Simulation summary

r2SCAN gives monoclinic MgIn₁₀Se₁₀S₆ [Cm] a net magnetization of 0.00 μ_B/atom.